Calculated properties

orthorhombic CaO4Ti2 in No. 63, Al_Ti, 1/12 substitution | PBEsol | density of states within about 0.4 eV of the Fermi level: 0.397 states/eV per atom
tetragonal CdMgSe2 in No. 115, Br_Se, 1/16 substitution | r²SCAN | lattice constant a: 4.305 Å | lattice constant c: 6.052 Å | mean distance from the doped site to its 4 nearest neighbours: 2.867 Å | change in volume per atom: 1.886 %
AgCu2, (11-20) slab, approx. thickness: 8 Å, orientation: {211} (parent cubic basis), substitution: Al for outermost Ag | HSE06 | theoretical band gap: 0.00 eV
PbTi3O7 in P21/m, Ag substituting for Pb, 1 in 4 | PBEsol0 | theoretical gap between filled and empty levels: 1.726 eV | net spin moment of the cell: 1 μB | largest spin moment on one atom: 0.534 μB